| formula | symmetry | system | functional | remark | result |
|---|---|---|---|---|---|
| InGa5As3Sb3 | P3m1 | +1.6% biaxial strain in the (0001) plane | r2SCAN meta-GGA | - | frequency of the lowest Γ-point optical mode (negative values denote imaginary frequencies) 32.16 cm⁻¹ |
| α-zinc pyrovanadate | C2/c, #15 | - | GGA-PBEsol | - | frequency of the lowest Γ-point optical mode (negative values denote imaginary frequencies) 72.26 cm⁻¹; ε$_{∞}$ (isotropic average) 4.477; direction-averaged n(0) 2.116 |
| GaBa$_{2}$O$_{3}$Cl | P4/nmm, #129 | - | r2SCAN meta-GGA | - | hole effective mass m$_{h}$* harmonically averaged over directions 1.676 mₑ |
| ZnCuIrCa | R3m, #160 | - | MACE-MPA-0 (machine-learned potential) | - | elastic stiffness coefficient c$_{44}$ 15.52 GPa; Poisson's ratio (Hill) 0.293; polycrystalline P-wave velocity 3.735 km s⁻¹; transverse acoustic velocity v$_{T}$ in polycrystalline form 2.022 km s⁻¹; Debye temperature from elastic constants 246.9 K |
| CdSnSeTe | P6$_{3}$mc, #186 | - | BEEF-vdW | - | ΔH$_{f}$ -0.33 eV atom⁻¹ |
| Sc2HfZn | P4/mmm | - | BLYP | - | DOS within ~0.2 eV of E$_{F}$ 1.121 states/eV per atom; mean carrier speed at the Fermi energy 2.108 10⁵ m/s |
| Ti$_{2}$Si$_{2}$TeSe | P4mm, #99 | - | LDA+SOC | doubtful: it includes the strain energy of another functional's geometry | ΔH$_{f}$ -0.83 eV atom⁻¹ |
| Sn$_{2}$RbCsF$_{6}$ | Amm2, #38 | - | GW (G0W0@r²SCAN) | - | computed direct band gap 4.491 eV |
| Sr$_{2}$BaO$_{3}$ | P$\bar{3}$m1, #164 | - | GGA-PBEsol | without LO-TO splitting | maximum zone-center phonon frequency (no LO-TO splitting) 424 cm⁻¹ |
| rock-salt magnesium oxide | - | +1.5% axial strain along [111] at fixed cross-section | rigid-ion Morse (force field) | - | energy relative to the unstrained structure 2.036 meV atom⁻¹; uniaxial tensile stress (negative in compression) 4.534 GPa |
| PdTiGe | Pnma, #62 | - | BLYP | - | DOS within ~0.4 eV of E$_{F}$ 0.498 states/eV per atom |
| Sn$_{3}$SrSe$_{4}$ | Cmmm, #65 | - | PET-OMat-S (machine-learned potential) | without LO-TO splitting | maximum zone-center phonon frequency (no LO-TO splitting) 142 cm⁻¹ |